Computed values

| crystal | case | method | remark | result |
|---|---|---|---|---|
| adsorbed OH on Mo(110) with preadsorbed C6H6 at 1.7 per nm² | surface cell area 1.75 nm² | rev-vdW-DF2 | this method missed its lab check on clean surfaces | E_f (vs. H2O(g), H2(g)) -1.29 eV |
| F on O's site in amorphous Ga-Zn oxide (Ga:Zn = 1:1) | at an O site originally bonded to Ga at 1.85 Å, Ga at 1.89 Å, Zn at 2.12 Å, Zn at 2.25 Å, Fermi level at the conduction band minimum, against ½F2 and ½O2 | DD-PBE0 | a learned potential made the glass; not checked against measurements; one site in one model | ΔE_f (charge +1) 0.46 eV; ΔE_f (charge -1) -0.12 eV |
| near-interface oxygen vacancy at SiO2/4H-SiC(1-100) | 1.3 Å into the amorphous SiO2 from interface 1, at a site bonded to 2 Si, Fermi level at the VBM of 4H-SiC, against O2 molecules | DFT (r2SCAN) | one site in one model; not checked against measurements | ΔE_f, charge state 0 5.11 eV |
| Al(CH3CH(CH2)CH3)(dmap) adsorbed on Al-terminated NiAl(100) | dmap: 1-dimethylamino-2-propoxide | r²SCAN+rVV10//rev-vdW-DF2 | the same calculation in rev-vdW-DF2 missed its lab check | formation energy relative to Al(s), CH4(g), H2O(g), NH3(g) and H2(g) 4.05 eV |
| NH2 adsorbed on Ru(0001) precovered with 5.9 C2H5 per nm² | 1.02 nm² cell | rev-vdW-DF2 | this method missed its lab check on clean surfaces | E_f (vs. NH3(g), H2(g)) -0.04 eV; change in E_ads with respect to the pristine surface (positive = less strongly bound) 0.71 eV |
| H interstitial near the amorphous HfO2/amorphous In2O3 interface | site in a-In2O3 at 3.2 Å from interface no. 1, bound to 1 O in the +1 state and to 1 In in the -1 state, Fermi energy at the a-In2O3 valence band edge, vs. H2 molecules | DFT (r2SCAN) | one site in one model; not converged with the cell's size; not checked against measurements | ΔE_f, charge state -1 3.15 eV |
| interstitial H in the near-interface region of the HfO2/GaN(0001) system | 1.0 Å into a-HfO2 from interface 1, Ga-face GaN(0001)/a-HfO2, bonded to 1 O for q = +1, to 2 Hf for q = -1, E_F = VBM of GaN, relative to H2 molecules | hybrid DFT (HSE06) | one site in one model; not checked against measurements | ΔE_f, charge state +1 -2.27 eV |
| interstitial O near the interface of Si2N2O on Si(001) | 4.4 Å into the amorphous Si2N2O from interface 1, bonded to 2 Si at charge 0, bonded to 3 Si at charge -2, Fermi level at the VBM of Si, against O2 molecules | DFT (r2SCAN) | one site in one model; not checked against measurements | ΔE_f, charge state -1 0.35 eV |
| interstitial F in amorphous Ga-Zn oxide (Ga:Zn = 2:1) | at a site where it rests at charge -1 as a fluoride ion, with F bonded to Zn at 2.01 Å, Ga at 2.07 Å, Zn at 2.20 Å, Fermi level at the conduction band minimum, against ½F2 | DD-PBE0 | a learned potential made the glass; not checked against measurements; one site in one model; includes a lasting rearrangement of the glass | ΔE_f (charge -1) -4.14 eV |
| Me-amd adsorbed on Al/Cu-terminated η2-CuAl(001) (axes b < c < a) | Me-amd: N,N'-dimethylacetamidinate | rev-vdW-DF2 | this method missed its lab check | ΔE_form with CH4, NH3 and H2 gases as the energy reference 2.12 eV |
| adsorbed H atom on the Si-terminated NbSi2(10-12) surface precovered with 5.9 N atoms/nm² | surface cell area 1.53 nm² | rev-vdW-DF2 | this method missed its lab check on clean surfaces; the surface itself rearranges; the layer has a lower arrangement that the search missed | formation energy relative to H2(g) -0.43 eV; change in E_ads with respect to the pristine surface (positive = less strongly bound) 0.02 eV |
| Al(CH3)2 adsorbed on Al-terminated γ-TiAl(110) precovered with 8.8 Cl per nm² | surface cell area 1.37 nm² | r²SCAN+rVV10//rev-vdW-DF2 | the same calculation in rev-vdW-DF2 missed its lab check on clean surfaces; the surface itself rearranges; the layer rearranges into a lower form than its reference; the search may have missed a lower arrangement of the layer; may include a further rebuilding of the surface; the layer is metastable; the slab's lower magnetic state isn't used | reaction energy of formation from solid aluminum, gaseous CH4 and gaseous H2 0.75 eV |